Simulation summary

orthorhombic BaNiF<sub>4</sub> (space group Cmc2<sub>1</sub>, orthorhombic), (010) surface plane, 7.2 Å film by r²SCAN => surface formation energy 0.35 J/m^2
orthorhombic TaNb<sub>5</sub>Mo<sub>6</sub> (space group Immm, orthorhombic), (001) surface plane, 20.3 Å film by vdW-DF3-opt1 (remark: doubtful: it includes the strain energy of another functional's geometry) => surface formation energy 2.89 J/m^2
Sn3Ge4Si5 (space group Pm), C substituting for Ge (next to 2 Ge and 2 Si), 1 in 8 by LDA => density of states N(E) averaged over approximately E<sub>F</sub> ± 0.4 eV 0.126 states/eV per atom
monoclinic RuAsSe (space group P2<sub>1</sub>, monoclinic), (001) surface plane, 8.5 Å film by LDA => vacuum work function 5.20 eV
monoclinic HfV<sub>2</sub>SnS<sub>8</sub> (space group Pm, monoclinic), isolated sheet, 1 layer by HISS (remark: doubtful) => CBM depth below vacuum 6.34 eV
La<sub>2</sub>Ti<sub>2</sub>O<sub>7</sub>, (110)-cut slab, about 12 Å thick (on the ordered crystal's own axes), with Se for the outermost O by r²SCAN => CBM depth below vacuum 3.36 eV
CaZnGa3 (space group I4mm) by GGA-PBEsol => density of states N(E) averaged over approximately E<sub>F</sub> ± 0.2 eV 0.217 states/eV per atom, shear modulus (VRH average) 34.03 GPa, Hill Young's modulus E<sub>H</sub> 86.57 GPa, C11 93.17 GPa, C12 46.49 GPa, C13 39.77 GPa
HfNb<sub>2</sub>Ge, (001)-cut slab, about 8 Å thick (on the ordered crystal's own axes), with Ta for the outermost Nb by BEEF-vdW => density of states N(E) averaged over approximately E<sub>F</sub> ± 0.2 eV 0.907 states/eV per atom